First-principles data

Calculations on orthorhombic KBC7 in Pmmm with r2SCAN yield a rigidity modulus of 69 GPa and a tensile modulus of 170 GPa.

With r2SCAN+rVV10, we obtain for tetragonal CsGe4Nb16Te16 in P4/m a rigidity modulus of 13 GPa and a tensile modulus of 34 GPa.